N solutes at the coherent Σ3 (112) twin, tilt axis [1-10], in bcc Mo (solute coverage 1.37 atoms/nm²) was studied in RPBE (remark: the same calculation in r2SCAN missed its lab check), where its solute segregation energy from its most stable site in bulk Mo to the most favourable segregation site (negative for exothermic segregation) equals -1.34 eV.